Calculated properties

1. second transition state in the aqueous cleavage of the Si-C bond of Si(CH3)2(OH)-CH3 (a cluster model of a low-k organosilicate) by HF, 3 further explicit waters, etchant at 1 mol/L, dissociative path; at this point: Si-F forms: ωB97M-V/SMD//B3LYP-D4 charge of the central Si in Knizia's intrinsic atomic orbital scheme 1.74 e, q_IAO(leaving C) -0.67 e
2. clean amorphous Al2O3 surface, C atom (bonded to 3 H and Al; one of 2 alike) of intact adsorbed AlMe2Cl, coverage 0.90 per nm²: PBEsol ΔSCF on r2SCAN+rVV10 geometries (remark: its lab check passed, but had no case like this; one small patch, and a learned potential made the glass; at best metastable, as a reacted form is lower) C 1s XPS peak position on a binding-energy scale zeroed at the adsorbate-free surface's vacuum level and calibrated with one measured line 288.92 eV